Computed values

compound & system & functional & remark & energy of the activated complex relative to the reactant in the gas phase [eV] \\
\hline
HCOOH* decomposition to CHOH* + O* over Ru(0001) in the presence of coadsorbed ethylcyclopentadienyl (EtCp) at 1.3 nm⁻² & in-plane cell area 1.59 nm² & RPBE//rev-vdW-DF2 & any barrier to entering the layer is left out & 0.90 \\
elementary step N2H4* → NH2NH* + H* over Mo(110) in the presence of 1.1 adsorbed PhEt molecules per nm² & 1.75 nm² cell, PhEt: ethylbenzene & RPBE//rev-vdW-DF2 & any barrier to entering the layer is left out & -0.10 \\